Computed values

r2SCAN + harmonic transition-state theory run on NbAl3 in I4/mmm, phosphorus hopping between interstitial positions, along [001], the slowest diffusion direction (remark: not checked against measurements; most of the impurity would be trapped at vacancies, so a measured diffusivity would be lower) finished: log10 diffusivity (m²/s, T = 100 °C) = -17.0, log10 diffusivity (m²/s, T = 400 °C) = -12.0, log10 diffusivity (m²/s, T = 800 °C) = -9.8, effective activation energy of diffusivity, −k_B d(ln D)/d(1/T), at 400 °C = 0.81 eV, log₁₀ of the diffusivity prefactor in m²/s at 400 °C = -5.9
r2SCAN meta-GGA run on Sb-site-doped GaSb (F-43m) with 5.5×10²⁰ C atoms per cm³ (3.12% of that sublattice), ordered doping with neutral centers, lattice parameters constrained to undoped r2SCAN+rVV10 values, excluding spin-orbit coupling (remark: not checked against measurements) finished: energy of the L valley above the CBM (undoped) = 0.194 eV, Δ-valley energy at 0.81 Γ–X relative to the CBM (undoped) = 0.557 eV
rev-vdW-DF2//r2SCAN+rVV10 run on β-Si3N4(10-10) (4.5 NH2/nm², 4.5 NH/nm²) after Br substitution of 3.0 NH2/nm², 1.32 nm² slab cell finished: vacuum level shift relative to the unmodified surface, referenced to the electrostatic potential deep in the slab = 1.07 eV
harmonic transition-state theory on r2SCAN+rVV10//rev-vdW-DF2 run on reaction Mo(C6H6)(CO)3* → Mo(cyclo[CCHCHCHCHCH])(CO)3* + H* on Mo(110) precovered with 11.4 H per nm², slab cell with a surface area of 1.75 nm² (remark: the same calculation in rev-vdW-DF2 missed its lab check on clean surfaces' barriers; the barrier may be too high, as the path starts above the reactants' lowest state; may be too fast, as any rise to the separated fragments isn't counted) finished: log10(k_1/s⁻¹), forward step, T = 200 °C = -11.3, log10(k_1/s⁻¹), forward step, T = 300 °C = -6.8, log10(k_1/s⁻¹), forward step, T = 400 °C = -3.7, log10 of the reactive sticking coefficient at 300 °C, neglecting site blocking by the layer = 0.0
HSE06 hybrid DFT run on monoclinic HfO2 in P21/c, zirconium substitutional on hafnium complexed with a lanthanum substitutional on hafnium, charge +1, spin 1, about C1 symmetry, nucleus: Hf with 7 O at 2.00 to 2.30 Å, 3.98 Å from the atom with the most spin (remark: the isotropic part lacks core polarization) finished: ¹⁷⁷Hf HFC principal value A_ii (lowest in magnitude) = -10.6 MHz, ¹⁷⁷Hf A-tensor eigenvalue of intermediate magnitude = -11.8 MHz, ¹⁷⁷Hf principal hyperfine coupling constant (largest in magnitude) = -13.0 MHz
HSE06 on r2SCAN geometries run on a-InGaZnO4 (low density, 4.75 g/cc), Ga atom (neighbours O at 1.79, 1.82, 1.83 and 1.85 Å; nearest metal Ga at 2.91 Å; 4.41 Å from the defect) at an O vacancy holding one H (charge 0; as H on metal; the missing O was bonded to 2 In and 1 Ga; nearest metals Ga at 1.8 Å, In at 2.3 Å, Zn at 2.9 Å, In at 3.0 Å and Ga at 3.1 Å) (remark: not checked against measurements; a learned potential made the glass; this method's Ga and In couplings were 30 to 70% too small in two measured radicals; the isotropic part lacks core polarization; this form is never the stable one in HSE06) finished: Fermi contact term of the ⁶⁹Ga nucleus = 66.6 MHz, principal hyperfine parameter A_ii(⁶⁹Ga), smallest by absolute value = 62.5 MHz, intermediate-magnitude principal component of the gallium-69 hyperfine interaction = 62.8 MHz, principal ⁶⁹Ga HFCC (largest in magnitude) = 74.6 MHz
LDA on r2SCAN+rVV10 geometries run on a shorted capacitor of polar (Pca21) Hf0.5Zr0.5O2 (001) between Ti-ended TiN(111) electrodes, 8 cation planes thick, ordered alloy, rock-salt TiN strained to fit the film, abrupt single-domain model, polarization counted from cubic fluorite, with 1/2 N added for each outermost cation at its top interface, polarized away from the top interface (remark: the same calculation in HSE06 missed its lab check; the film became distorted at an interface) finished: n-type Schottky barrier with polarisation pointing towards the interface = 0.27 eV
PBEsol ΔSCF on HSE06+D3(BJ) geometries run on a-HfO2 on monolayer WS2, Hf atom (bonded to 5 O at 1.93 to 2.12 Å; 2.5 Å from the defect's centre; 2.0 Å into the amorphous HfO2 from the interface) at an O vacancy (charge +2; 2.1 Å into the amorphous HfO2 from the interface) in a stack (remark: atoms' shifts narrowly missed their lab check; one small model of the interface; includes a wider rearrangement of the stack; the frozen core made Hf's shifts 21% too large in test molecules) finished: core-level shift (CLS) of Hf 4f from its mean binding energy inside the pristine (defect-free) amorphous HfO2 = 0.24 eV, Hf 4f binding energy shift due to initial-state effects, relative to the line averaged over the interior of the amorphous HfO2 before the defect is introduced = 0.19 eV, final-state relaxation component of the hafnium 4f photoemission shift from the average line inside the amorphous HfO2 before the defect is introduced = 0.05 eV
B3LYP-D4/C-PCM run on second transition state in the aqueous cleavage of the In-O bond of In(OH)2(H2O)-OSn(OH)3 (a cluster model of an oxide of In, Ga, Zn or Sn, such as IGZO or ITO) by HCl, 3 further explicit waters, etchant at 1 mol/L, its parts already together, a path on which the metal first binds the new group; at this point: In-O breaks finished: imag. freq. (abs. value) = 59 cm⁻¹
PBEsol on r2SCAN+rVV10 geometries run on isolated slab of 6 cation layers cleaved from bulk rutile GeO2 (P42/mnm) along the (110) plane, (2×1) slab cell, clean, 2 N-for-O substitution and 1 V_O per 36 Å² surface unit cell, dopants in the subsurface cation layer (second from the surface) (remark: not checked against measurements) finished: solution energy with NH3 consumed and H2O released = 2.008 eV per N, doping-induced shift of the dopant-side vacuum level relative to the far-side vacuum level = -1.52 eV
LAK on r2SCAN geometries run on amorphous In-Zn oxide (In:Zn = 5:1), O atom (neighbours In at 2.12 Å (which has 5 O), In at 2.19 Å (4 O), In at 2.33 Å (5 O), Zn at 2.37 Å (4 O); 2.43 Å from the defect) at an O vacancy (charge +2; the missing O was bonded to 3 In; nearest metals In at 2.3 Å, In at 2.5 Å, In at 2.8 Å, In at 3.2 Å and In at 3.2 Å) (remark: such values missed their lab check; a learned potential made the glass) finished: ¹⁷O C_Q = 2.69 MHz, EFG asymmetry parameter η = 0.66
HISS run on S on Si's site with added H near the interface of pseudomorphic Si0.75Ge0.25 on Si(001), Si side of interface 1, d = 3.4 Å (remark: one site in one model; shallow levels aren't counted) finished: energetically favoured charge state with E_F at the top of the Si0.75Ge0.25 valence band = 1 e, stable charge state for the Fermi level at the Si0.75Ge0.25 conduction band minimum = 0.00 e
r2SCAN meta-GGA run on amorphous In-Ga-Zn oxide (In:Ga:Zn = 4:1:1), Ga atom (with a share of the trapped electrons; neighbours O at 1.86, 1.91 and 1.96 Å; nearest metal In at 2.78 Å; 4.8 Å from the defect) at an O vacancy holding one H (charge -1; as H on metal; the missing O was bonded to 3 In; nearest metals In at 2.0 Å, In at 2.1 Å, In at 2.3 Å, In at 3.1 Å and In at 3.3 Å) (remark: a learned potential made the glass; metals trap two of the electrons, and in HSE06 such forms are almost never as stable as charge +1; includes a lasting rearrangement of the glass) finished: n_s(defect) − n_s(no defect) within the same atom's sphere = 0.13
PBE0-D3(BJ)/SMD//B3LYP-D4 run on cleavage of the Ga–O bond by aqueous HF2⁻ in the GaCl2(H2O)-OGa(OH)2(H2O) cluster model of Ga2O3, 3 additional explicit water molecules, 1 M etchant, pathway in which the metal first binds the incoming group (remark: this method missed its lab check; another path, with a much lower barrier, may be taken instead; the metal has fewer neighbors than in many solids, so may react far more easily than its film; the metal may hold too few waters; ωB97M-V's barriers on metals are below measured ones; forms with a further bridge, which can be much lower, were left out) finished: Gibbs free energy of activation ΔG‡ at 25 °C for the greatest climb from the reactants or any previously reached minimum = 36.1 kJ/mol, log₁₀(k_TST/s⁻¹) per bond (25 °C, [etchant] = 1 M) = 6.5
HSE06 on r2SCAN geometries run on Ga-Zn-O in the amorphous phase (Ga:Zn at. ratio 1:1), Ga atom (bonded to 4 O; 3.08 Å from the defect) at an O vacancy holding two H (charge 0; as two H on metals; the missing O was bonded to 2 Ga and 1 Zn; nearest metals Ga at 1.7 Å, Ga at 2.9 Å, Ga at 3.1 Å, Zn at 3.6 Å and Ga at 3.7 Å) (remark: such values missed their lab check; a learned potential made the glass; includes a lasting rearrangement of the glass) finished: ⁷¹Ga QCC (C_Q) = -16.0 MHz
DD-PBE0 on HSE06 geometries run on monoclinic ZrO2 in P21/c, Ir on Zr's site, charge 0, spin 1/2, about C1 symmetry, nucleus: Zr with 7 O at 2.06 to 2.32 Å, 3.36 Å from the atom with the most spin (remark: hardly checked against measurements for such a metal; the isotropic part is numerically unsure by about 3 MHz; the isotropic part lacks core polarization) finished: a_iso(⁹¹Zr) = -11.1 MHz